* Ru (P63/mmc), substitutional-interstitial Al-N pair (Al on the Ru site), separated by 1.99 Å, 2 host atoms adjacent to both, 5 Ru around N, 96-site supercell: r2SCAN (remark: not checked against measurements; the interaction reaches far, so further shells and periodic images may matter) binding energy (positive for attraction) 0.410 eV